DFT results

At the HSE level, the Sb_Ge defect in HfTa2Ge2 in P4/mbm, No. 127 (1 in 12) (remark: doubtful: it includes the strain energy of another functional's geometry) shows a substitution energy of 1.78 eV. According to r²SCAN, the Ni_Si defect (5-fold site) in GdCoSi3 in I4mm, No. 107 (1 in 15) has a substitution energy of -0.03 eV. According to GGA-PBEsol, As substituting for Te (site 2 of 3) in Mg3Cd2ZnTe6 in P-4m2 (1 in 24) (remark: doubtful) has a substitution energy of 1.70 eV. According to r2SCAN+rVV10, the Co_Ni defect in ScNi2B in P3_212, No. 153 (1 in 18) has a substitution energy of 0.40 eV. At the GGA-PBEsol level, Zn substituting for In in InSnSb in P3m1 (1 in 9) (remark: doubtful) shows a substitution energy of 0.36 eV. According to HSE, the Y_La defect in La2Au4ZnGa3 in C222, No. 21 (1 in 6) (remark: doubtful: it includes the strain energy of another functional's geometry) has a substitution energy of 0.43 eV. At the r²SCAN level, the Nb_Ti defect (3-fold site) in Ti2W2C3 in R3m, No. 160 (1 in 8) shows a substitution energy of 0.32 eV. At the rVV10 level, the Si_Bi defect (3-fold site) in laitakarite (Bi4Se3) (1 in 16) shows a substitution energy of 1.25 eV.